PBEsol ΔSCF on r²SCAN+rVV10 geometries gives a C atom (in C2H5OSb; bonded to 2 H, O and C) of the adsorbed product of the step O-Sb(OEt)2* + H → O-Sb(OEt)* + EtOH (earlier: Sb(OEt)3 binds at O-H and loses OEt as EtOH) on OH-terminated α-cristobalite SiO<sub>2</sub>(101) bearing 4.9 single Si–OH groups per square nanometer (at a coverage of 0.61/nm²) (remark: its lab check passed, but had no case like this; the product may have lower forms; less sure, as electrons probably drifted into a level that the hole pulls down) a core-level C 1s binding energy (from the vacuum level of the adsorbate-free surface, calibrated to one measured line) of 291.61 eV. r²SCAN ΔSCF on r²SCAN+rVV10 geometries predicts that a C atom (in C3H9Si; bonded to 3 H and Si; C-Si 1.87 Å) of reacted SiMe3Cl (split into C3H9Si (on O) and Cl (on Zr)) on ZrO<sub>2</sub>(001) (monoclinic, fluorinated, bridging F: 7.5 nm⁻²) (at a coverage of 0.93/nm²) (remark: its lab check passed, but had no case like this; other products may be lower) has a core-level C 1s binding energy (from the vacuum level of the adsorbate-free surface, calibrated to one measured line) of 289.52 eV.